* C1 Fe2 Mn1 Sc1 (P4/mmm, no. 123): DFT (r2SCAN) (remark: doubtful) orbital moment of the most magnetic element 0.004 μB
* Cd4 Hg1 S3 Se2 (Imm2, no. 44): DFT-LDA electron effective mass 0.05 electron masses